Computed values

| crystal | space group | method | formation energy [eV/atom] |
|---|---|---|---|
| AgMnBr4 | P21/c | r²SCAN+U+rVV10 | -0.76 |
| triclinic BiCuW2O8 | P-1, No. 2 | HSE06 | -1.72 |